Compound; System; Theory; Remark; Result
fourth transition state in the aqueous cleavage of the Si-N bond of Si(NHSiH3)2(OH)-NHSiH3 (a cluster model of silicon nitride) by HF with H3PO4; "3 further explicit waters, etchant at 1 mol/L, its parts already together, associative path; at this point: Si-O breaks"; B3LYP-D4/C-PCM; -; "Si–N(leaving group) distance 1.730 Å; imaginary frequency (absolute value) 74 cm⁻¹"
Ca/Zr co-substituted wurtzite GaN with cation-site fractions of 8.33% Ca and 8.33% Zr; (0001)-oriented film at 0% biaxial strain, single Ga40Ca4Zr4N48 special quasirandom structure, monodomain; GGA-PBEsol; the same calculation in r2SCAN+rVV10 missed its lab check; d33,f along the film normal 4.01 pm/V
theta-Ga2Cu; r2SCAN lattice parameters and atomic positions; HSE06 + Boltzmann transport with a constant mean free path; "the same calculation in r2SCAN missed its lab check; a component's sign depends on the scattering that is assumed"; "normal Hall coefficient at 295 K (low field along a, negative for n-type conduction) -0.494 ×10⁻¹⁰ m³/C; weak-field ordinary Hall constant at 295 K for a c-axis field (positive if hole-like) 0.674 ×10⁻¹⁰ m³/C; orientationally averaged weak-field ordinary Hall coefficient at 295 K -0.104 ×10⁻¹⁰ m³/C"
W_Ga with added H near the a-Al2O3/a-InGaZnO4 interface; z = 0.5 Å into amorphous InGaZnO4, with z = 0 at interface 1; TASK; "one site in one model; a metastable level in HSE06; the glass itself may hold the carrier; the passivant doesn't stay bonded at the defect; includes a wider rearrangement of the stack; the same calculation in HSE06 missed its lab check"; Fermi level above the amorphous InGaZnO4 VBM at which charge states +3 and +2 have equal formation energy 0.60 eV
conversion of HF and SiF3(CH2SiH3) to SiH3(CH3) and SiF4 in an aqueous medium; purely implicit solvation in pure water, undissociated molecules at 1 M; DLPNO-CCSD(T)/CBS//B3LYP-D4 plus ωB97M-V/SMD solvation; "checked against only a few measurements; the continuum hydrates HF too weakly"; Gibbs free energy change for the reaction at 25 °C -98.6 kJ/mol
the gas-phase dissociative ionization e⁻ + GeCl(NH2)3 → Ge(NH2)3⁺ + Cl + 2 e⁻; -; CCSD(T)//ωB97X-D3(BJ); not checked against measurements; thermochemical threshold at 0 K 10.31 eV
bare Ru(0001) surface relative to amorphous SiO2 with 4.1 OH nm⁻²; "initial uptake of MoCl5 after the inhibitor aniline (100 Pa; a layer with a one-molecule gap in each cell wherever it stays), precursor pressure of 10 Pa"; transition-state theory on rev-vdW-DF2//r2SCAN+rVV10 (no better than guessing on published processes); "this method missed its lab check on sticking probabilities; first steps on ideal surfaces, not a film's selectivity; one patch of a glass that a learned potential made; the slab has a lower form; this approach missed its lab check on selectivity; uptake on Ru(0001) may be too high; uptake on SiO2 may be too low"; "log10 of the Ru(0001)/SiO2 uptake rate ratio at 250 °C 2.0; log10 of the Ru(0001)/SiO2 uptake rate ratio at 400 °C 2.5; log10 of the Ru(0001)/SiO2 uptake rate ratio at 550 °C 2.8"
amorphous SiOCN with 11% H (modelled as Si40O40N18C10H14); one NH3 molecule; transition-state theory on r2SCAN on r2SCAN+rVV10 geometries; "not checked against measurements; the glass is a bond-switching model; uncertain by an order of magnitude or more; a real film may be far more permeable"; "log10 of the permeability coefficient in mol/(m·s·Pa) at infinite dilution and 200 °C, median over 5 simulation cells -23.8; log10 of the permeability coefficient in mol/(m·s·Pa) at infinite dilution and 400 °C, median over 5 simulation cells -21.3"